{"compound": "tetragonal Ga2Al3As3Sb2", "space_group": "I-4m2", "method": "PBEsol", "bulk modulus K [GPa]": 62}
{"compound": "cubic Sc4PN3", "space_group": "Pm-3m", "method": "PET-OMat-S (machine-learned potential)", "bulk modulus K [GPa]": 125}
{"compound": "tetragonal Ru2RhNi2Al5", "space_group": "P4mm", "method": "PET-OMat-S (machine-learned potential)", "bulk modulus K [GPa]": 176}
{"compound": "monoclinic Hf2VSnSe8", "space_group": "P2/m", "method": "rVV10", "remark": "not the ground state", "bulk modulus K [GPa]": 37}
{"compound": "triclinic Mg3Zr2TaZn3Sn3", "space_group": "P-1", "method": "PBEsol", "bulk modulus K [GPa]": 93}
{"compound": "monoclinic YTa3N6", "space_group": "P21/m", "method": "PBEsol", "bulk modulus K [GPa]": 259}
{"compound": "Hf3TiNi4Si4", "space_group": "P-43m", "method": "PBEsol", "bulk modulus K [GPa]": 168}
{"compound": "MoGeSi", "space_group": "P4/nmm", "method": "PET-OMat-S (machine-learned potential)", "bulk modulus K [GPa]": 161}